{"compound": "Sc5Si3N", "space_group": "P63/mcm", "method": "r2SCAN meta-GGA", "volume [Å3/atom]": 17.2}
{"compound": "NbZr5N6", "space_group": "P-3m1", "system": "nonmagnetic calculation", "method": "r2SCAN meta-GGA", "volume [Å3/atom]": 11.8}